Calculated properties

Compound  Symmetry  System  Functional  Remark  Magnetization M [μ_B/atom]
MnCo2Al2Ga2  P4mm  -  DFT (r2SCAN)  doubtful  0.34
NaNdO2  R-3m  external pressure of 9 GPa  DFT (PBEsol)  -  0.75
ScNb4Fe5  P4/mmm  [100] axis strained uniaxially by +1.2%  vdW-DF2  -  0.28
LiMnAs  P4/nmm  -  DFT (PBEsol)  not the ground state  0.90